Calculated properties

amorphous In-Zn mixed oxide with a molar In-to-Zn ratio of 1:3, O atom (bonded to 1 In and 4 Zn; 2.99 Å from the defect) at an O vacancy (charge 0; the missing O was bonded to 1 In and 3 Zn; nearest metals Zn at 1.7 Å, Zn at 1.9 Å, In at 2.2 Å, Zn at 2.4 Å and Zn at 3.1 Å) | LAK on r2SCAN geometries (remark: such values missed their lab check; a learned potential made the glass; it may ionize in a larger cell) | ¹⁷O quadrupolar coupling constant C_Q: 1.44 MHz
o-hafnia (space group #29), N_{O}, charge +2, spin 1/2, on the O site with 3 Hf at a mean 2.10 Å, about C1 symmetry, nucleus: O with 3 Hf at 2.05 to 2.14 Å, 2.54 Å from the atom with the most spin | HSE06 (remark: the electron may be partly the host's own) | ¹⁷O A_iso: -10.6 MHz | uniaxial hyperfine constant b of the oxygen-17 nucleus (A∥ = a + 2b): -5.88 MHz | ¹⁷O quadrupole coupling constant: 1.84 MHz | EFG asymmetry parameter η: 0.09 | net spin within the atom's Voronoi cell: 0.034 electrons | atomic s spin population ρs (PAW sphere): 0.001 electrons
SiO2 on biaxially strained Si0.75Ge0.25(001) (in-plane lattice constant of Si), Si dangling bond (backed by two Si and one Ge, a centre of the Pb family) near the interface, 0.9 Å into the Si0.75Ge0.25 from interface 1, total charge +1, reaction: Si-H + H in a bond of the channel → bare Si + H2 | r2SCAN + transition-state theory with a kT/h prefactor (remark: one path at one site in one model; a lower spin state wasn't relaxed; the same calculation in HSE06 missed its lab check) | log10 k_−1 (k_−1 in s⁻¹, reverse step, ZPE-corrected) at 125 °C: 3.4 | log10 k_−1 (k_−1 in s⁻¹, reverse step, ZPE-corrected) at 400 °C: 7.5
the gas-phase oxidative addition Ir(CH2CHCH2)(CO)2 + H2 → IrH2(CH2CHCH2)(CO)2 | PBE0-D3(BJ)//ωB97X-D3(BJ) (remark: the same calculation in ωB97M-V missed its lab check on activation energies; DFT didn't confirm the whole path) | enthalpy of the singlet transition state for step 1 of 2 relative to the separated reactants at 298 K: 15.0 kJ/mol
Si2H6(ads) on TiSi(210) (Si-term., b < c < a) | RPBE//rev-vdW-DF2 (remark: the same calculation in rev-vdW-DF2 missed its lab check; an adsorbate has partly split) | binding energy to the surface (negative if bound): -0.85 eV | formation energy with SiH4(g) and H2(g) as reference states: -0.73 eV
hexagonal niobium nitride (space group #187), Cu diffusing by the vacancy mechanism, on Nb's site, paired with a vacancy of Nb, rich limits set by the pure elements or spontaneous vacancies, ignoring other compounds | optB86b-vdW on r2SCAN geometries (remark: the same calculation in r2SCAN missed its lab check; diffusion in real samples may be far faster) | activation energy of diffusion with equilibrium vacancies, Nb-rich: 5.66 eV | activation energy of diffusion with equilibrium vacancies, N-rich: 2.98 eV
isolated system of one neutral lithium atom and one neutral fluorine atom, lowest electronic state found, classical scattering by the repulsive part of the potential, by centre-of-mass energy | scalar-relativistic CCSD(T) (remark: not checked against measurements; less sure, as one determinant describes the pair poorly) | cross section for momentum transfer at an energy of 1000 eV: 0.135 Å² | cross section for momentum transfer at an energy of 3000 eV: 0.0403 Å²
amorphous Si2N2O surface terminated with 1.7 NH2, 3.4 OH and 3.4 NH groups per nm², Si3H8 adsorbed, 1.18 nm² cell, gas at 10 Pa | transition-state theory on HSE06-D3(BJ)//r2SCAN+rVV10 (remark: not checked against measurements; one patch of a glass that a learned potential made; the slab has a lower form) | log10 of the equilibrium fractional coverage by the intact molecule at 250 °C, ignoring reactions: -6.9